Calculated properties

[r2SCAN with semicore states] InGaZnO4 in the amorphous phase, Zn atom (bonded to 4 O at 1.93 to 2.13 Å), defect-free, melt-quenched sample 4 (remark: such values missed their lab check; a learned potential made the glass): quadrupole coupling C_Q of ⁶⁷Zn = 24.4 MHz